DFT results

Within r2SCAN+rVV10, the reaction O-Hf(NEtMe)3* + H2O → O-Hf(NEtMe)2(OH)* + HNEtMe (co-reactant's ligand exchange; following O-H* + Hf(NEtMe)4 → O-Hf(NEtMe)3* + HNEtMe; the grafted Hf is bonded to two O and one OH of the surface) on a-HfO2 surface, OH coverage 6.7 nm⁻² (1.19 nm² supercell) (remark: one patch of a glass that a learned potential made; the reference surface relaxed to a lower form) is found to have a formed Hf-O bond length in the final state (FS) of 2.05 Å.